{"formula": "Zr3O", "sg": "R-3c", "xc": "DFT (PBEsol)", "net magnetic moment [μB/atom]": 0.00}
{"formula": "Al2Ba2Br", "sg": "P63/mmc", "xc": "r²SCAN+rVV10", "net magnetic moment [μB/atom]": 0.00}